Calculated properties

rutile SnO2 in P42/mnm, Ga on Sn's site next to In on Sn's site, charge -1, spin 1/2, about Cs symmetry, nucleus: Sn with 6 O at 2.02 to 2.10 Å, 3.77 Å from the atom with the most spin by r2SCAN on HSE06 geometries (remark: the isotropic part lacks core polarization) -> isotropic ¹¹⁹Sn hyperfine coupling a 22.0 MHz, axial ¹¹⁹Sn hyperfine coupling b (A∥ = a + 2b) -0.39 MHz